First-principles data

When the Nb_Hf–O_i center in baddeleyite-type HfO2 (charge -2, spin 1/2, about C1 symmetry, nucleus: Hf with 7 O at 2.03 to 2.33 Å, 3.41 Å from the atom with the most spin) is calculated with r2SCAN on HSE06 geometries, the atomic spin population (Voronoi partitioning) is 0.004 electrons.